First-principles data

formula & case & theory & remark & ¹⁷O C_Q [MHz] \\
\hline
amorphous In-Ga-Zn oxide (In:Ga:Zn = 2:1:3) & O atom (bonded to 1 In and 3 Zn at 1.93 to 2.11 Å), defect-free, quenched sample 3 & LAK on r2SCAN geometries & such values missed their lab check; a learned potential made the glass & 2.07 \\
a-In-Zn-O (cation ratio In:Zn = 5:1) & O atom (bonded to 4 In at 2.12 to 2.30 Å), defect-free, quenched sample 7 & LAK on r2SCAN geometries & such values missed their lab check; a learned potential made the glass & -2.15 \\
amorphous oxide with a metal composition of In:Ga:Zn = 3:2:1 & O atom (bonded to 3 In and 1 Zn at 2.09 to 2.39 Å), defect-free, quenched sample 6 & LAK on r2SCAN geometries & such values missed their lab check; a learned potential made the glass; the sign means little, as η is near 1 & -2.24 \\
a-Ga-Zn-O (cation ratio Ga:Zn = 1:1) & O atom (bonded to 2 Ga and 1 Zn; 3.02 Å from the defect) at an O vacancy holding one H (charge +1; as H on metal; the missing O was bonded to 2 Ga and 1 Zn; nearest metals Ga at 1.8 Å, Zn at 2.1 Å, Ga at 2.8 Å, Zn at 2.9 Å and Ga at 3.2 Å) & LAK on r2SCAN geometries & such values missed their lab check; a learned potential made the glass & 5.47 \\